DFT results

silver perrhenate (AgReO₄) in I4₁/amd by HSE06 -> calculated Eg^dir 4.38 eV
lithium aluminate (LiAlO₂) in P2/m by r2SCAN -> magnetic moment per atom 0.00 μB/atom
Zr₂Sc₇Cl₁₁ in Amm2 by r2SCAN -> ΔEf -1.74 eV atom⁻¹
Sn₃SrCs₄Se₉ in R3 by PBE -> ρ 4.38 g/cm^3, energy above the convex hull of competing phases 0 meV atom⁻¹, E_coh 3.19 eV atom⁻¹
double perovskite IrZnLa₂O₆ by r2SCAN (remark: the magnetic order is undecided) -> magnetic moment per atom 0.10 μB/atom
Co₂O₅As in C2/c by r2SCAN+U -> ρ 4.87 g/cm^3
Co₃Li₂ in P4/nmm by r2SCAN -> cell volume per atom 13.6 A^3/atom
AuNa₂As in Cmcm by r2SCAN -> ρ 5.89 g/cm^3, energy above the convex hull of competing phases -91 meV atom⁻¹, E_coh 2.70 eV atom⁻¹